Ir2Mg3Ca4 (C2/m) by DFT (r2SCAN) → width of the energy range where the principal components of Re ε differ in sign 0.00 eV, average interband contribution to Im(ε) in the 800–2500 nm range 32
Pt4La4Ca (I4/m) by DFT (r2SCAN) → width of the energy range where the principal components of Re ε differ in sign 0.00 eV, average interband contribution to Im(ε) in the 800–2500 nm range 30
Ca2Pd3GaAl4 (P-4m2) by DFT (r2SCAN) → width of the energy range where the principal components of Re ε differ in sign 0.00 eV, average interband contribution to Im(ε) in the 800–2500 nm range 41
Ga3Pd2Y (Cmcm) by DFT (r2SCAN) → width of the energy range where the principal components of Re ε differ in sign 0.00 eV, average interband contribution to Im(ε) in the 800–2500 nm range 35
YCo3Ga2 (P6/mmm) by DFT (r2SCAN) → width of the energy range where the principal components of Re ε differ in sign 0.00 eV, average interband contribution to Im(ε) in the 800–2500 nm range 43
ordered Zr0.8Ti0.2 (Ibam) by DFT (r2SCAN) → width of the energy range where the principal components of Re ε differ in sign 0.00 eV, average interband contribution to Im(ε) in the 800–2500 nm range 53
In3Mg8 (C2/m) by DFT (r2SCAN) → width of the energy range where the principal components of Re ε differ in sign 0.00 eV, average interband contribution to Im(ε) in the 800–2500 nm range 61
Au3Ge4 (C2/m) by DFT (r2SCAN) → width of the energy range where the principal components of Re ε differ in sign 0.00 eV, average interband contribution to Im(ε) in the 800–2500 nm range 53
Ge4SbTe5 (Immm) by r2SCAN+rVV10 → width of the energy range where the principal components of Re ε differ in sign 0.00 eV, average interband contribution to Im(ε) in the 800–2500 nm range 84
Ga2Cu5Mg (P4/mmm) by DFT (r2SCAN) → width of the energy range where the principal components of Re ε differ in sign 0.00 eV, average interband contribution to Im(ε) in the 800–2500 nm range 9.5
Zn3Au2Sr (P6/mmm) by DFT (r2SCAN) → width of the energy range where the principal components of Re ε differ in sign 0.00 eV, average interband contribution to Im(ε) in the 800–2500 nm range 30
Al2Ca6N (I4/mmm) by DFT (r2SCAN) → width of the energy range where the principal components of Re ε differ in sign 0.00 eV, average interband contribution to Im(ε) in the 800–2500 nm range 4.6
InNi2Sr2 (Cmmm) by DFT (r2SCAN) → width of the energy range where the principal components of Re ε differ in sign 0.00 eV, average interband contribution to Im(ε) in the 800–2500 nm range 27
Ca2Au4ZnAl3 (P-4m2) by DFT (r2SCAN) → width of the energy range where the principal components of Re ε differ in sign 0.00 eV, average interband contribution to Im(ε) in the 800–2500 nm range 43
Ni3ScB2 (Imma) by DFT (r2SCAN) → width of the energy range where the principal components of Re ε differ in sign 0.00 eV, average interband contribution to Im(ε) in the 800–2500 nm range 33
Y4GePTe2 (P2/m) by r2SCAN+rVV10 → width of the energy range where the principal components of Re ε differ in sign 0.09 eV, average interband contribution to Im(ε) in the 800–2500 nm range 2.1
In7Pt2Sc (I4/mmm) by DFT (r2SCAN) → width of the energy range where the principal components of Re ε differ in sign 0.00 eV, average interband contribution to Im(ε) in the 800–2500 nm range 52
SnAg6Mg2 (C2/m) by DFT (r2SCAN) → width of the energy range where the principal components of Re ε differ in sign 0.00 eV, average interband contribution to Im(ε) in the 800–2500 nm range 43
Zn2CuPt (I4/mmm) by DFT (r2SCAN) → width of the energy range where the principal components of Re ε differ in sign 0.00 eV, average interband contribution to Im(ε) in the 800–2500 nm range 28
SnSc4SbN2 (P-6m2) by DFT (r2SCAN) → width of the energy range where the principal components of Re ε differ in sign 0.25 eV, average interband contribution to Im(ε) in the 800–2500 nm range 39
Al2Ga2ScCa (P-3m1) by DFT (r2SCAN) → width of the energy range where the principal components of Re ε differ in sign 0.00 eV, average interband contribution to Im(ε) in the 800–2500 nm range 35
ZnCu2RuY4 (R-3m) by DFT (r2SCAN) → width of the energy range where the principal components of Re ε differ in sign 0.00 eV, average interband contribution to Im(ε) in the 800–2500 nm range 28
Co2Zr2Sc (P4/mbm) by DFT (r2SCAN) → width of the energy range where the principal components of Re ε differ in sign 0.00 eV, average interband contribution to Im(ε) in the 800–2500 nm range 44
Ti6NS2 (C2/m) by DFT (r2SCAN) → width of the energy range where the principal components of Re ε differ in sign 0.00 eV, average interband contribution to Im(ε) in the 800–2500 nm range 46